With PBEsol + non-self-consistent spin-orbit coupling on rescaled r²SCAN geometries, we obtain for a substrate-free layer, 2.99 nm thick, parallel to the (10-10) plane of Pt-Al compound Pt2Al3 (P-3m1) (25 atomic layers thick, Al-terminated top and bottom, current in the [0001] direction at 300 K) (remark: not checked against measurements) a width-normalized ballistic conductance at ΔE_F = -0.2 eV of 11.8 G₀/nm, a width-normalized ballistic conductance at ΔE_F = -0.1 eV of 10.7 G₀/nm, a width-normalized ballistic conductance at ΔE_F = +0.1 eV of 8.98 G₀/nm and a width-normalized ballistic conductance at ΔE_F = +0.2 eV of 8.49 G₀/nm.

Calculations on a free-standing 1.91 nm thick (001) film of RhSi (Pnma) (24 atomic layers, both faces Si-terminated and cut 0.93 Å above the next Rh layer, 300 K, current along [010]) with RPBE on rescaled r²SCAN geometries (remark: not checked against measurements) yield a ballistic conductance divided by width (G_b/W) of 9.82 G₀/nm, a ballistic Landauer conductance per cross-sectional area G/A of 0.393 ×10¹⁵ S/m², a ballistic conductance per unit area relative to bulk of 1.08 and a conductivity normalised by its bulk value at the same constant τ of 1.01.

Calculations on a substrate-free layer, 0.42 nm thick, parallel to the (110) plane of Al-Zr compound Al3Zr (I4/mmm) (D0₂₃, 3 layers, double-sided Al termination, 300 K, conduction along [1-1-1]) with RPBE on rescaled r²SCAN geometries (remark: not checked against measurements; partly reconstructed from the ideal cut) yield a width-normalized ballistic conductance at ΔE_F = -0.2 eV of 2.45 G₀/nm, a width-normalized ballistic conductance at ΔE_F = -0.1 eV of 2.28 G₀/nm, a width-normalized ballistic conductance at ΔE_F = +0.1 eV of 1.64 G₀/nm and a width-normalized ballistic conductance at ΔE_F = +0.2 eV of 1.54 G₀/nm.

With RPBE on rescaled PBEsol geometries, we obtain for a free-standing 1.21 nm thick (100) film of Ni (Fm-3m) (7 atomic layers, 300 K, current along [001]) (remark: not checked against measurements) a width-normalized ballistic conductance at ΔE_F = -0.2 eV of 23.9 G₀/nm, a width-normalized ballistic conductance at ΔE_F = -0.1 eV of 25.0 G₀/nm, a width-normalized ballistic conductance at ΔE_F = +0.1 eV of 23.6 G₀/nm and a width-normalized ballistic conductance at ΔE_F = +0.2 eV of 20.7 G₀/nm.

With RPBE on rescaled r²SCAN geometries, we obtain for a substrate-free layer, 1.19 nm thick, parallel to the (101) plane of molybdenum silicide (MoSi2) (I4/mmm) (12 atomic layers, Si termination top and bottom, bulk-truncated d_12(Si–Mo) = 0.99 Å, ordered O adatoms (7.4 nm⁻²) on the top face only, 300 K, I ∥ [1-1-1]) (remark: not checked against measurements) a ballistic conductance divided by width (G_b/W) of 5.48 G₀/nm, a ballistic Landauer conductance per cross-sectional area G/A of 0.355 ×10¹⁵ S/m², a ballistic conductance per unit area relative to bulk of 2.44, a conductivity normalised by its bulk value at the same constant τ of 0.941 and a ballistic conductance relative to the clean film along the same crystal direction of 0.869.

Calculations on a substrate-free layer, 0.46 nm thick, parallel to the (100) plane of Nb-Al compound Nb3Al (Pm-3n) (3 atomic planes, top and bottom surfaces both Al/Nb-terminated, 300 K, in-plane transport along the more conductive <100> direction) with RPBE on rescaled r²SCAN geometries (remark: not checked against measurements; functionals differ widely on its moments) yield a ballistic conductance divided by width (G_b/W) of 4.29 G₀/nm, a ballistic Landauer conductance per cross-sectional area G/A of 0.724 ×10¹⁵ S/m², a ballistic conductance per unit area relative to bulk of 0.754, a conductivity normalised by its bulk value at the same constant τ of 0.941 and a percentage of ballistic conductance carried by majority-spin electrons of 60 %.

With PBEsol on rescaled r²SCAN geometries, we obtain for a substrate-free layer, 0.61 nm thick, parallel to the (111) plane of cobalt silicide (CoSi2) (Fm-3m) (6 atomic layers, Si termination top and bottom, bulk-truncated d_12(Si–Co) = 0.77 Å, ordered F adatoms (8.2 nm⁻²) on the top face only, 300 K, I ∥ [10-1]) (remark: not checked against measurements) a width-normalized ballistic conductance at ΔE_F = +0.1 eV of 4.09 G₀/nm.

With RPBE on rescaled r²SCAN geometries, we obtain for a free-standing 3.06 nm thick (100) film of RuSi (Pm-3m) (21 atomic layers, both faces Si-terminated, 300 K, current along [010]) (remark: not checked against measurements) a width-normalized ballistic conductance at ΔE_F = -0.2 eV of 20.7 G₀/nm, a width-normalized ballistic conductance at ΔE_F = -0.1 eV of 20.7 G₀/nm, a width-normalized ballistic conductance at ΔE_F = +0.1 eV of 18.8 G₀/nm and a width-normalized ballistic conductance at ΔE_F = +0.2 eV of 18.8 G₀/nm.

With PBEsol on rescaled r²SCAN geometries, we obtain for a substrate-free layer, 0.79 nm thick, parallel to the (100) plane of Pt-Al compound PtAl2 (Fm-3m) (5 atomic layers thick, Al-terminated top and bottom, current in the [011] direction at 300 K) (remark: not checked against measurements) a width-normalized ballistic conductance at ΔE_F = -0.2 eV of 6.94 G₀/nm, a width-normalized ballistic conductance at ΔE_F = -0.1 eV of 7.38 G₀/nm, a width-normalized ballistic conductance at ΔE_F = +0.1 eV of 7.83 G₀/nm and a width-normalized ballistic conductance at ΔE_F = +0.2 eV of 7.82 G₀/nm.

Calculations on a substrate-free layer, 0.85 nm thick, parallel to the (11-20) plane of Al-Ir compound Al3Ir (P63/mmc) (4 atomic layers thick, [0001] transport direction, T = 300 K) with RPBE on rescaled r²SCAN geometries (remark: not checked against measurements) yield a width-normalized ballistic conductance at ΔE_F = -0.2 eV of 3.30 G₀/nm, a width-normalized ballistic conductance at ΔE_F = -0.1 eV of 3.08 G₀/nm, a width-normalized ballistic conductance at ΔE_F = +0.1 eV of 3.09 G₀/nm and a width-normalized ballistic conductance at ΔE_F = +0.2 eV of 3.58 G₀/nm.

Calculations on a substrate-free layer, 0.68 nm thick, parallel to the (112) plane of niobium arsenide (NbAs) (I41md) (asymmetric slab of 6 atomic layers, ordered O adlayer of 3.2 atoms/nm² on the Nb-terminated top surface, T = 300 K, transport along [1-10]) with PBEsol + non-self-consistent spin-orbit coupling on rescaled r²SCAN geometries (remark: not checked against measurements; functionals differ widely on its moments) yield a width-normalized ballistic conductance at ΔE_F = -0.2 eV of 1.05 G₀/nm, a width-normalized ballistic conductance at ΔE_F = -0.1 eV of 1.53 G₀/nm, a width-normalized ballistic conductance at ΔE_F = +0.1 eV of 2.16 G₀/nm and a width-normalized ballistic conductance at ΔE_F = +0.2 eV of 2.45 G₀/nm.

Calculations on a substrate-free layer, 1.13 nm thick, parallel to the (11-20) plane of molybdenum phosphide (MoP) (P-6m2) (7 atomic planes, ordered array of 5.6 N adatoms per nm² on the upper surface, at 300 K, current flow in the [0001] direction) with PBEsol + non-self-consistent spin-orbit coupling on rescaled r²SCAN geometries (remark: not checked against measurements; functionals differ widely on its moments) yield a ballistic conductance divided by width (G_b/W) of 6.96 G₀/nm, a ballistic Landauer conductance per cross-sectional area G/A of 0.480 ×10¹⁵ S/m², a ballistic conductance per unit area relative to bulk of 0.633, a conductivity normalised by its bulk value at the same constant τ of 0.231 and a ballistic conductance relative to the clean film along the same crystal direction of 1.11.

Calculations on a substrate-free layer, 0.57 nm thick, parallel to the (110) plane of Cu-Al compound CuAl2 (I4/mcm) (5-layer slab, Al-terminated on both sides, outermost Al–Al interlayer spacing 1.35 Å before relaxation, ordered H adlayer on the top surface at 4.9 atoms/nm², transport along [1-1-1] at 300 K) with PBEsol on rescaled r²SCAN geometries (remark: not checked against measurements) yield a width-normalized ballistic conductance at ΔE_F = +0.2 eV of 3.78 G₀/nm.

Calculations on a substrate-free layer, 1.11 nm thick, parallel to the (10-11) plane of Ti (P63/mmc) (conduction along [11-2-3] at 300 K, 10 layers of atoms, each face ending in Ti and cut 0.37 Å above the layer beneath) with PBEsol on rescaled r²SCAN geometries (remark: not checked against measurements; functionals differ widely on its moments) yield a ballistic conductance divided by width (G_b/W) of 4.25 G₀/nm, a ballistic Landauer conductance per cross-sectional area G/A of 0.299 ×10¹⁵ S/m², a ballistic conductance per unit area relative to bulk of 0.419, a conductivity normalised by its bulk value at the same constant τ of 0.140 and a max(G_up, G_down)/G_total in the ballistic limit of 50 %.

With RPBE on rescaled r²SCAN geometries, we obtain for a substrate-free layer, 0.46 nm thick, parallel to the (111) plane of W (Im-3m) (5 atomic layers thick, [10-1] transport direction, T = 300 K) (remark: not checked against measurements; very sensitive to the Fermi level) a width-normalized ballistic conductance at ΔE_F = +0.1 eV of 1.62 G₀/nm.

Calculations on a substrate-free layer, 0.24 nm thick, parallel to the (110) plane of Sc-Al compound ScAl (Pm-3m) (1 monolayer, 300 K, transport along [001]) with r²SCAN (remark: not checked against measurements; the relaxation wasn't fully converged; magnetic here, unlike the bulk, perhaps spuriously) yield a ballistic conductance divided by width (G_b/W) of 4.01 G₀/nm, a ballistic Landauer conductance per cross-sectional area G/A of 1.30 ×10¹⁵ S/m², a ballistic conductance per unit area relative to bulk of 3.44, a conductivity normalised by its bulk value at the same constant τ of 3.80 and a percentage of ballistic conductance carried by majority-spin electrons of 38 %.

Calculations on a substrate-free layer, 1.19 nm thick, parallel to the (110) plane of zirconium silicide (ZrSi2) (Cmcm) (20 atomic planes thick, silicon outermost on each side, initially 0.37 Å from the silicon plane beneath, conduction along [001] at 300 K) with r²SCAN (remark: not checked against measurements) yield a width-normalized ballistic conductance at ΔE_F = -0.2 eV of 4.58 G₀/nm, a width-normalized ballistic conductance at ΔE_F = -0.1 eV of 3.81 G₀/nm, a width-normalized ballistic conductance at ΔE_F = +0.1 eV of 4.33 G₀/nm and a width-normalized ballistic conductance at ΔE_F = +0.2 eV of 4.36 G₀/nm.

With RPBE on rescaled r²SCAN geometries, we obtain for a substrate-free layer, 1.22 nm thick, parallel to the (100) plane of Pt-Al compound PtAl (P213) (10 at. layers, each face Al/Pt-term. and cut 0.92 Å above next Al/Pt layer, ordered O(ads) on top face, 4.2 at./nm², T = 300 K, I ∥ lower-conductance in-plane <100>) (remark: not checked against measurements) a ballistic conductance divided by width (G_b/W) of 3.79 G₀/nm, a ballistic Landauer conductance per cross-sectional area G/A of 0.238 ×10¹⁵ S/m², a ballistic conductance per unit area relative to bulk of 1.03, a conductivity normalised by its bulk value at the same constant τ of 0.819 and a ballistic conductance relative to the clean film along the same crystal direction of 0.743.

With PBEsol + non-self-consistent spin-orbit coupling on rescaled r²SCAN geometries, we obtain for a free-standing 1.82 nm thick (111) film of Nb (Im-3m) (19 atomic layers, 300 K, current along [10-1]) (remark: not checked against measurements; functionals differ widely on its moments) a ballistic conductance divided by width (G_b/W) of 14.7 G₀/nm, a ballistic Landauer conductance per cross-sectional area G/A of 0.631 ×10¹⁵ S/m², a ballistic conductance per unit area relative to bulk of 0.330 and a conductivity normalised by its bulk value at the same constant τ of 0.133.

With PBEsol on rescaled r²SCAN geometries, we obtain for a substrate-free layer, 0.72 nm thick, parallel to the (10-10) plane of Re (P63/mmc) (conduction along [0001] at 300 K, 6 layers of atoms, each face ending in Re and cut 0.80 Å above the layer beneath) (remark: not checked against measurements) a ballistic conductance divided by width (G_b/W) of 10.1 G₀/nm, a ballistic Landauer conductance per cross-sectional area G/A of 1.10 ×10¹⁵ S/m², a ballistic conductance per unit area relative to bulk of 0.715 and a conductivity normalised by its bulk value at the same constant τ of 0.409.

Calculations on a substrate-free layer, 1.14 nm thick, parallel to the (110) plane of Cu (Fm-3m) (9 atomic planes, ordered array of 5.5 F adatoms per nm² on the upper surface, at 300 K, current flow in the [1-10] direction) with RPBE on rescaled r²SCAN geometries (remark: not checked against measurements) yield a width-normalized ballistic conductance at ΔE_F = -0.2 eV of 11.1 G₀/nm, a width-normalized ballistic conductance at ΔE_F = -0.1 eV of 12.7 G₀/nm, a width-normalized ballistic conductance at ΔE_F = +0.1 eV of 11.5 G₀/nm and a width-normalized ballistic conductance at ΔE_F = +0.2 eV of 11.0 G₀/nm.

With GGA-PBEsol, we obtain for a substrate-free layer, 1.1 nm thick, parallel to the (110) plane of Co (Fm-3m) (9 atomic layers thick, [1-10] transport direction, T = 300 K) (remark: not checked against measurements; a lower magnetic state may have been missed) a ballistic conductance divided by width (G_b/W) of 19.5 G₀/nm, a ballistic Landauer conductance per cross-sectional area G/A of 1.37 ×10¹⁵ S/m², a ballistic conductance per unit area relative to bulk of 0.823, a conductivity normalised by its bulk value at the same constant τ of 0.798 and a percentage of ballistic conductance carried by majority-spin electrons of 42 %.

With PBEsol on rescaled r²SCAN geometries, we obtain for a substrate-free layer, 1.21 nm thick, parallel to the (110) plane of Rh (Fm-3m) (9 atomic planes, ordered array of 9.8 F adatoms per nm² on the upper surface, at 300 K, current flow in the [1-10] direction) (remark: not checked against measurements; functionals differ widely on its moments) a ballistic conductance divided by width (G_b/W) of 23.5 G₀/nm, a ballistic Landauer conductance per cross-sectional area G/A of 1.52 ×10¹⁵ S/m², a ballistic conductance per unit area relative to bulk of 0.651, a conductivity normalised by its bulk value at the same constant τ of 0.452 and a ballistic conductance relative to the clean film along the same crystal direction of 0.863.

Calculations on a free-standing 0.7 nm thick (112) film of Al3Hf (I4/mmm) (D022 structure, 3 atomic layers, 300 K, current along [11-1]) with r²SCAN (remark: not checked against measurements) yield a width-normalized ballistic conductance at ΔE_F = -0.2 eV of 4.00 G₀/nm, a width-normalized ballistic conductance at ΔE_F = -0.1 eV of 4.38 G₀/nm, a width-normalized ballistic conductance at ΔE_F = +0.1 eV of 3.38 G₀/nm and a width-normalized ballistic conductance at ΔE_F = +0.2 eV of 4.44 G₀/nm.